Calculated properties

1. C15 GdFe2 (Fd-3m): rev-vdW-DF2 volume 16 Å3/atom